Computed values

ordered Ba0.5Sr0.5Al2 (Imm2) | r2SCAN | elastic constant (C44): 37.2 GPa | elastic constant (C55): 47.6 GPa | elastic constant (C66): 37.8 GPa